Compound; Symmetry; Functional; Share of the lattice thermal conductivity that is tunnelling between modes at 300 K by the Boltzmann equation in r2SCAN [%]; Ratio of the best direction's lattice thermal conductivity to the worst's at 300 K by the Boltzmann equation in r2SCAN; Lattice thermal conductivity in its worst direction at 300 K by the Boltzmann equation in r2SCAN [W/(m K)]; Mean width of the phonons, as a share of their frequency, at 300 K by the Boltzmann equation in r2SCAN [%]; Mean lattice thermal conductivity at 300 K by the Boltzmann equation in r2SCAN [W/(m K)]
monoclinic BiSc3S6; P2_1/m; Boltzmann equation in r2SCAN+rVV10; 20.62; 2.44; 1.14; 2.65; 1.84